Computed values

When Co4Ru2OsGa5 (P4/mmm) is calculated with r2SCAN meta-GGA, the V/N is 12.3 Å3/atom.